Simulation summary

| Crystal | Space group | System | Method | Remark | Result |
|---|---|---|---|---|---|
| hexagonal tantalum germanide TaGe | P-6m2 | - | GGA-PBEsol | without LO-TO splitting | highest Γ-point phonon frequency 281 cm⁻¹ |
| monoclinic mercury chloride HgCl3 | C2 | - | GGA-PBEsol | - | calculated lowest direct bandgap 2.354 eV |
| tetragonal Ga7As5Sb2 | I-4m2 | lattice fixed to that of Al7As5Sb2 | r²SCAN | - | average nearest-neighbor distance ⟨d_NN⟩ 2.504 Å; average distance from the Ga site to its 4 nearest neighbors 2.522 Å |
| orthorhombic SnGe5C2 | Cmm2 | under 4 GPa | GGA-PBEsol | doubtful: the cell's symmetry or starting geometry may have kept it from a lower structure | V/N 17.3 Å³ per atom |